Computed values

At the RPBE//rev-vdW-DF2 level, F–Si bond cleavage in adsorbed SiF on Mo(321), leaving F* and Si* shows an activation barrier from the adsorbed reactant of 0.63 eV.

According to RPBE//rev-vdW-DF2, H loss from cyclo[CH(O)CH2CH2CHCHCH2CH2CH]* to the surface, giving cyclo[CCH2CH2CH(O)CHCH2CH2CH]* + H*, on Ru(0001) has an activation barrier from the adsorbed reactant of 0.20 eV.

According to optB88-vdW//rev-vdW-DF2, the elementary step *SiH2Cl → *SiHCl + *H on tetragonal-phase MoSi2(110) with mixed Mo/Si termination (remark: the same calculation in rev-vdW-DF2 missed its lab check) has an activation barrier from the adsorbed reactant of 0.27 eV.

At the r²SCAN+rVV10//rev-vdW-DF2 level, RhCl(CO)* → RhCl* + CO* on Rh(211) (remark: the same calculation in rev-vdW-DF2 missed its lab check; the slab's lower magnetic state isn't used) shows an activation barrier from the adsorbed reactant of 0.30 eV.